Calculated properties

compound	symmetry	theory	result
Pa₁₄Ni₈Cu₄₂Al	#174	r2SCAN	lowest plasma frequency ωp along any direction 0.90 eV; intraband plasma frequency maximised over crystal directions 1.09 eV; ρλ product 56.6 10⁻¹⁶ Ω m²; ρ0λ along the optimal transport axis 45.6 10⁻¹⁶ Ω m²; resistivity scaling figure of merit ρ0 × λ (worst axis) 64.4 10⁻¹⁶ Ω m²; rms Fermi velocity 0.98 10⁵ m/s
SrNi₂Ge	#194	r2SCAN	lowest plasma frequency ωp along any direction 1.66 eV; intraband plasma frequency maximised over crystal directions 6.37 eV; rms Fermi velocity 6.09 10⁵ m/s; ρλ product 11.0 10⁻¹⁶ Ω m²; ρ0λ along the optimal transport axis 7.7 10⁻¹⁶ Ω m²; resistivity scaling figure of merit ρ0 × λ (worst axis) 88.1 10⁻¹⁶ Ω m²
CaRh₂P₂	#139	r2SCAN	lowest plasma frequency ωp along any direction 2.41 eV; intraband plasma frequency maximised over crystal directions 3.88 eV; rms Fermi velocity 2.87 10⁵ m/s; ρλ product 20.6 10⁻¹⁶ Ω m²; ρ0λ along the optimal transport axis 13.0 10⁻¹⁶ Ω m²; resistivity scaling figure of merit ρ0 × λ (worst axis) 29.0 10⁻¹⁶ Ω m²
Y₃Se₄	#221	r2SCAN+rVV10	lowest plasma frequency ωp along any direction 3.73 eV; intraband plasma frequency maximised over crystal directions 3.73 eV; rms Fermi velocity 8.11 10⁵ m/s; ρλ product 28.8 10⁻¹⁶ Ω m²; ρ0λ along the optimal transport axis 28.8 10⁻¹⁶ Ω m²; resistivity scaling figure of merit ρ0 × λ (worst axis) 28.8 10⁻¹⁶ Ω m²
Cu₃S₈	#148	r2SCAN	lowest plasma frequency ωp along any direction 4.04 eV; intraband plasma frequency maximised over crystal directions 4.21 eV; rms Fermi velocity 4.14 10⁵ m/s; ρλ product 12.6 10⁻¹⁶ Ω m²; ρ0λ along the optimal transport axis 12.2 10⁻¹⁶ Ω m²; resistivity scaling figure of merit ρ0 × λ (worst axis) 13.3 10⁻¹⁶ Ω m²
CrB-type HfAl	-	PBEsol	lowest plasma frequency ωp along any direction 3.31 eV; intraband plasma frequency maximised over crystal directions 6.26 eV; rms Fermi velocity 5.23 10⁵ m/s; ρλ product 12.8 10⁻¹⁶ Ω m²; ρ0λ along the optimal transport axis 7.1 10⁻¹⁶ Ω m²; resistivity scaling figure of merit ρ0 × λ (worst axis) 21.8 10⁻¹⁶ Ω m²
Sr₂GeTe	#63	r2SCAN	lowest plasma frequency ωp along any direction 0.22 eV; intraband plasma frequency maximised over crystal directions 2.69 eV; rms Fermi velocity 6.66 10⁵ m/s; ρλ product 98.2 10⁻¹⁶ Ω m²; ρ0λ along the optimal transport axis 50.7 10⁻¹⁶ Ω m²; majority-minus-minority spin polarisation of the current 0.0 %
SrCuSi	P-6m2	r2SCAN	lowest plasma frequency ωp along any direction 1.69 eV; intraband plasma frequency maximised over crystal directions 5.89 eV; rms Fermi velocity 6.42 10⁵ m/s; ρλ product 14.7 10⁻¹⁶ Ω m²; ρ0λ along the optimal transport axis 10.7 10⁻¹⁶ Ω m²; resistivity scaling figure of merit ρ0 × λ (worst axis) 62.8 10⁻¹⁶ Ω m²
Li₁₁Ge₂Si₂	#12	r2SCAN	lowest plasma frequency ωp along any direction 1.56 eV; intraband plasma frequency maximised over crystal directions 4.30 eV; rms Fermi velocity 5.40 10⁵ m/s; ρλ product 31.2 10⁻¹⁶ Ω m²; ρ0λ along the optimal transport axis 16.7 10⁻¹⁶ Ω m²; resistivity scaling figure of merit ρ0 × λ (worst axis) 94.7 10⁻¹⁶ Ω m²
Y₂Cu₂In	#127	r2SCAN	lowest plasma frequency ωp along any direction 3.27 eV; intraband plasma frequency maximised over crystal directions 4.97 eV; rms Fermi velocity 3.84 10⁵ m/s; ρλ product 13.4 10⁻¹⁶ Ω m²; ρ0λ along the optimal transport axis 9.2 10⁻¹⁶ Ω m²; resistivity scaling figure of merit ρ0 × λ (worst axis) 17.4 10⁻¹⁶ Ω m²
LiGe	#107	r2SCAN	lowest plasma frequency ωp along any direction 2.48 eV; intraband plasma frequency maximised over crystal directions 10.25 eV; rms Fermi velocity 13.14 10⁵ m/s; ρλ product 9.6 10⁻¹⁶ Ω m²; ρ0λ along the optimal transport axis 6.7 10⁻¹⁶ Ω m²; resistivity scaling figure of merit ρ0 × λ (worst axis) 74.0 10⁻¹⁶ Ω m²
InTaS2	P63/mmc	r2SCAN	lowest plasma frequency ωp along any direction 3.15 eV; intraband plasma frequency maximised over crystal directions 4.34 eV; rms Fermi velocity 6.01 10⁵ m/s; ρλ product 20.4 10⁻¹⁶ Ω m²; ρ0λ along the optimal transport axis 16.5 10⁻¹⁶ Ω m²; resistivity scaling figure of merit ρ0 × λ (worst axis) 38.6 10⁻¹⁶ Ω m²
ScReB₂	#62	PBE	lowest plasma frequency ωp along any direction 1.05 eV; intraband plasma frequency maximised over crystal directions 1.52 eV; rms Fermi velocity 2.57 10⁵ m/s; ρλ product 78.2 10⁻¹⁶ Ω m²; ρ0λ along the optimal transport axis 64.5 10⁻¹⁶ Ω m²; resistivity scaling figure of merit ρ0 × λ (worst axis) 105.4 10⁻¹⁶ Ω m²
Ba₂Au₂SiAs	#187	r2SCAN	lowest plasma frequency ωp along any direction 0.33 eV; intraband plasma frequency maximised over crystal directions 3.86 eV; rms Fermi velocity 4.30 10⁵ m/s; ρλ product 29.1 10⁻¹⁶ Ω m²; ρ0λ along the optimal transport axis 19.7 10⁻¹⁶ Ω m²; resistivity scaling figure of merit ρ0 × λ (worst axis) 620.6 10⁻¹⁶ Ω m²
Ba₃CrN₃	#176	PBE	lowest plasma frequency ωp along any direction 0.36 eV; intraband plasma frequency maximised over crystal directions 2.02 eV; rms Fermi velocity 3.18 10⁵ m/s; ρλ product 117.6 10⁻¹⁶ Ω m²; ρ0λ along the optimal transport axis 42.7 10⁻¹⁶ Ω m²; resistivity scaling figure of merit ρ0 × λ (worst axis) 962.2 10⁻¹⁶ Ω m²
SrHgSi	P63/mmc	r2SCAN	lowest plasma frequency ωp along any direction 0.95 eV; intraband plasma frequency maximised over crystal directions 2.09 eV; rms Fermi velocity 3.99 10⁵ m/s; ρλ product 77.0 10⁻¹⁶ Ω m²; ρ0λ along the optimal transport axis 60.3 10⁻¹⁶ Ω m²; resistivity scaling figure of merit ρ0 × λ (worst axis) 173.0 10⁻¹⁶ Ω m²
Th₃Pd₃Au	#148	PBE	lowest plasma frequency ωp along any direction 2.02 eV; intraband plasma frequency maximised over crystal directions 2.55 eV; rms Fermi velocity 2.20 10⁵ m/s; ρλ product 24.2 10⁻¹⁶ Ω m²; ρ0λ along the optimal transport axis 19.6 10⁻¹⁶ Ω m²; resistivity scaling figure of merit ρ0 × λ (worst axis) 27.4 10⁻¹⁶ Ω m²
YCoC2	Amm2	r2SCAN	lowest plasma frequency ωp along any direction 1.93 eV; intraband plasma frequency maximised over crystal directions 2.31 eV; rms Fermi velocity 2.42 10⁵ m/s; ρλ product 28.9 10⁻¹⁶ Ω m²; ρ0λ along the optimal transport axis 22.0 10⁻¹⁶ Ω m²; resistivity scaling figure of merit ρ0 × λ (worst axis) 35.1 10⁻¹⁶ Ω m²
ordered Li₂Ge₀.₅Si₀.₅	#38	r2SCAN	lowest plasma frequency ωp along any direction 2.08 eV; intraband plasma frequency maximised over crystal directions 7.60 eV; rms Fermi velocity 8.59 10⁵ m/s; ρλ product 18.6 10⁻¹⁶ Ω m²; ρ0λ along the optimal transport axis 8.9 10⁻¹⁶ Ω m²; resistivity scaling figure of merit ρ0 × λ (worst axis) 63.4 10⁻¹⁶ Ω m²
cubic NaWO₃	-	PBEsol	lowest plasma frequency ωp along any direction 5.41 eV; intraband plasma frequency maximised over crystal directions 5.41 eV; rms Fermi velocity 8.23 10⁵ m/s; ρλ product 13.8 10⁻¹⁶ Ω m²; ρ0λ along the optimal transport axis 13.8 10⁻¹⁶ Ω m²; resistivity scaling figure of merit ρ0 × λ (worst axis) 13.8 10⁻¹⁶ Ω m²
full-Heusler Co₂FeSi	-	r2SCAN	lowest plasma frequency ωp along any direction 6.30 eV; intraband plasma frequency maximised over crystal directions 6.30 eV; rms Fermi velocity 9.98 10⁵ m/s; ρλ product 13.0 10⁻¹⁶ Ω m²; ρ0λ along the optimal transport axis 13.0 10⁻¹⁶ Ω m²; resistivity scaling figure of merit ρ0 × λ (worst axis) 13.0 10⁻¹⁶ Ω m²
NaBiNb₂S₄	#166	r2SCAN+rVV10	lowest plasma frequency ωp along any direction 0.83 eV; intraband plasma frequency maximised over crystal directions 4.73 eV; rms Fermi velocity 11.30 10⁵ m/s; ρλ product 40.9 10⁻¹⁶ Ω m²; ρ0λ along the optimal transport axis 28.8 10⁻¹⁶ Ω m²; resistivity scaling figure of merit ρ0 × λ (worst axis) 250.0 10⁻¹⁶ Ω m²
BiWO₃	#221	PBEsol	lowest plasma frequency ωp along any direction 5.55 eV; intraband plasma frequency maximised over crystal directions 5.55 eV; rms Fermi velocity 4.88 10⁵ m/s; ρλ product 8.5 10⁻¹⁶ Ω m²; ρ0λ along the optimal transport axis 8.5 10⁻¹⁶ Ω m²; resistivity scaling figure of merit ρ0 × λ (worst axis) 8.5 10⁻¹⁶ Ω m²
ThB₂C	#51	PBE	lowest plasma frequency ωp along any direction 3.31 eV; intraband plasma frequency maximised over crystal directions 4.09 eV; rms Fermi velocity 5.44 10⁵ m/s; ρλ product 21.7 10⁻¹⁶ Ω m²; ρ0λ along the optimal transport axis 16.8 10⁻¹⁶ Ω m²; resistivity scaling figure of merit ρ0 × λ (worst axis) 26.9 10⁻¹⁶ Ω m²
PaPtP	#194	PBEsol	lowest plasma frequency ωp along any direction 1.03 eV; intraband plasma frequency maximised over crystal directions 2.34 eV; rms Fermi velocity 1.60 10⁵ m/s; ρλ product 33.8 10⁻¹⁶ Ω m²; ρ0λ along the optimal transport axis 17.0 10⁻¹⁶ Ω m²; resistivity scaling figure of merit ρ0 × λ (worst axis) 66.6 10⁻¹⁶ Ω m²
merenskyite (PdTe₂)	-	PBEsol	lowest plasma frequency ωp along any direction 5.29 eV; intraband plasma frequency maximised over crystal directions 5.85 eV; rms Fermi velocity 7.78 10⁵ m/s; ρλ product 13.1 10⁻¹⁶ Ω m²; ρ0λ along the optimal transport axis 12.5 10⁻¹⁶ Ω m²; resistivity scaling figure of merit ρ0 × λ (worst axis) 14.4 10⁻¹⁶ Ω m²
Ti6BP2	P-62m	r2SCAN	lowest plasma frequency ωp along any direction 1.38 eV; intraband plasma frequency maximised over crystal directions 3.40 eV; rms Fermi velocity 3.17 10⁵ m/s; ρλ product 31.4 10⁻¹⁶ Ω m²; ρ0λ along the optimal transport axis 14.4 10⁻¹⁶ Ω m²; resistivity scaling figure of merit ρ0 × λ (worst axis) 77.1 10⁻¹⁶ Ω m²
Fe₃Rh₂Ga	#164	PBE	lowest plasma frequency ωp along any direction 3.74 eV; intraband plasma frequency maximised over crystal directions 4.08 eV; rms Fermi velocity 5.87 10⁵ m/s; ρλ product 20.8 10⁻¹⁶ Ω m²; ρ0λ along the optimal transport axis 20.1 10⁻¹⁶ Ω m²; resistivity scaling figure of merit ρ0 × λ (worst axis) 22.2 10⁻¹⁶ Ω m²
V₆CoGa₄	#123	r2SCAN	lowest plasma frequency ωp along any direction 2.81 eV; intraband plasma frequency maximised over crystal directions 3.61 eV; rms Fermi velocity 2.69 10⁵ m/s; ρλ product 12.7 10⁻¹⁶ Ω m²; ρ0λ along the optimal transport axis 11.0 10⁻¹⁶ Ω m²; resistivity scaling figure of merit ρ0 × λ (worst axis) 18.0 10⁻¹⁶ Ω m²
YAsTe	#139	r2SCAN+rVV10	lowest plasma frequency ωp along any direction 2.56 eV; intraband plasma frequency maximised over crystal directions 5.16 eV; rms Fermi velocity 8.17 10⁵ m/s; ρλ product 22.2 10⁻¹⁶ Ω m²; ρ0λ along the optimal transport axis 18.1 10⁻¹⁶ Ω m²; resistivity scaling figure of merit ρ0 × λ (worst axis) 40.0 10⁻¹⁶ Ω m²
LuTc₄P₂	#65	r2SCAN	lowest plasma frequency ωp along any direction 2.05 eV; intraband plasma frequency maximised over crystal directions 4.14 eV; rms Fermi velocity 4.29 10⁵ m/s; ρλ product 20.1 10⁻¹⁶ Ω m²; ρ0λ along the optimal transport axis 13.0 10⁻¹⁶ Ω m²; resistivity scaling figure of merit ρ0 × λ (worst axis) 41.8 10⁻¹⁶ Ω m²
Lu2ZrSb2	P4/nmm	PBEsol	lowest plasma frequency ωp along any direction 0.82 eV; intraband plasma frequency maximised over crystal directions 3.31 eV; rms Fermi velocity 3.81 10⁵ m/s; ρλ product 27.3 10⁻¹⁶ Ω m²; ρ0λ along the optimal transport axis 18.8 10⁻¹⁶ Ω m²; resistivity scaling figure of merit ρ0 × λ (worst axis) 261.1 10⁻¹⁶ Ω m²